DFT results

compound & case & functional & result \\
\hline
the reactant complex of the gas-phase silylation YCl3 + Si2H6 → Y(SiH3)Cl2 + SiH3Cl & singlet & ωB97X-D3(BJ) & Y-Cl distance (bond that the reaction breaks) 2.46 Å; Y-Cl Mayer bond order (bond that the reaction breaks) 0.93; Si-Si distance (bond that the reaction breaks) 2.33 Å; Si-Si Mayer bond order (bond that the reaction breaks) 0.91; Y-Si distance (bond that the reaction forms) 3.31 Å; Y-Si Mayer bond order (bond that the reaction forms) 0.13 \\
gaseous YCl2(NHMe)⁻ & doublet, anion of: dichloro(methylamido)yttrium & ωB97X-D3(BJ) & Y-Cl distance (center to ligand) 2.528 Å; Y-N distance 2.148 Å; Cl-Y-Cl angle 118 degrees; Cl-Y-N angle 108 degrees \\
gaseous YCl3(PH3)⁺ & doublet, cation of: trichloro(phosphine)yttrium & ωB97X-D3(BJ) & Y-Cl distance (center to ligand) 2.428 Å; Y-P distance 3.003 Å; smallest Cl-Y-Cl angle 102 degrees; largest Cl-Y-Cl angle 103 degrees; Cl-Y-P angle 64 degrees \\
gaseous YCl2⁺ & singlet, cation of: yttrium dichloride & ωB97X-D3(BJ) & Y-Cl distance (center to ligand) 2.336 Å; Cl-Y-Cl angle 114 degrees \\